DFT results

- IrBa2O4 [I4/mmm]: vdW-DF-cx electronic DOS in a window of about ±0.4 eV centered on the Fermi energy 0.500 states/eV per atom
- RhMnHf2 [P4/mmm], copper atom occupying a manganese lattice site, 1 in 8: WC electronic DOS in a window of about ±0.4 eV centered on the Fermi energy 0.536 states/eV per atom
- Mo7Nb [R-3m]: HSE06 hybrid DFT electronic DOS in a window of about ±0.4 eV centered on the Fermi energy 0.408 states/eV per atom
- ZnLa4Mg [P4/mmm]: DFT (PBEsol) electronic DOS in a window of about ±0.4 eV centered on the Fermi energy 1.193 states/eV per atom
- YMnAl3 [Pm-3m]: WC electronic DOS in a window of about ±0.4 eV centered on the Fermi energy 0.389 states/eV per atom
- Zr4Nb2C3N3 [C2/m], neutral C vacancy (site 2 of 2), 36-atom cell: HSE06 hybrid DFT electronic DOS in a window of about ±0.4 eV centered on the Fermi energy 0.239 states/eV per atom
- Al5Fe [I4/mcm], mercury atom occupying an aluminum lattice site (2-fold site), 1 in 40: DFT (PBEsol) electronic DOS in a window of about ±0.4 eV centered on the Fermi energy 0.610 states/eV per atom
- Ba2Pt6GaGe [R-3m], neutral Ga-on-Pt antisite, 30-atom cell: HSE06 hybrid DFT electronic DOS in a window of about ±0.4 eV centered on the Fermi energy 0.327 states/eV per atom
- Ni2TiSi2 [I4/mmm], neutral titanium antisite on the silicon site, 25-atom cell: DFT-LDA electronic DOS in a window of about ±0.4 eV centered on the Fermi energy 0.703 states/eV per atom
- Ag2La5Sb [I4/mcm], copper atom occupying a silver lattice site, 1 in 8: DFT (PBEsol) electronic DOS in a window of about ±0.4 eV centered on the Fermi energy 1.303 states/eV per atom
- InCr4GeC2 [P-6m2], neutral indium interstitial, 32-atom cell: DFT (PBEsol) electronic DOS in a window of about ±0.4 eV centered on the Fermi energy 0.840 states/eV per atom, spin polarization P close to the Fermi level -0.06 %, net spin magnetization integrated over the cell 0.641 μB, largest local spin magnetic moment μ_spin 0.350 μB
- AuTi3C [Cmcm], silicon atom occupying a carbon lattice site, 1 in 6: DFT (PBEsol) electronic DOS in a window of about ±0.4 eV centered on the Fermi energy 0.801 states/eV per atom
- TaZrHfTeSe5 [Cm]: HSE06+D3(BJ) electronic DOS in a window of about ±0.4 eV centered on the Fermi energy 0.283 states/eV per atom, ΔH_mix relative to HfZrTaTe6 (Cm) and HfZrTaSe6 (Cm) 15.34 meV/atom
- Ba2TiRuO6 [Cmmm]: DFT (PBEsol) electronic DOS in a window of about ±0.4 eV centered on the Fermi energy 0.376 states/eV per atom, spin polarization P close to the Fermi level -2.39 %, largest local spin magnetic moment μ_spin 0.237 μB
- TiAu2 [I4/mmm], Fe substituting for Ti, 1 in 9: r2SCAN+rVV10 electronic DOS in a window of about ±0.4 eV centered on the Fermi energy 0.528 states/eV per atom, spin polarization P close to the Fermi level 21.48 %, net spin magnetization integrated over the cell 7.153 μB, largest local spin magnetic moment μ_spin 3.460 μB
- CoZr6As2 [P31m], neutral arsenic vacancy, 27-atom cell: HSE06 hybrid DFT electronic DOS in a window of about ±0.4 eV centered on the Fermi energy 0.700 states/eV per atom